{"formula": "InGaAl2N4", "sg": "I-4", "case": "(100) surface, 4.6 Å film", "xc": "r2SCAN+D3(BJ)-ATM", "IP [eV]": 4.58}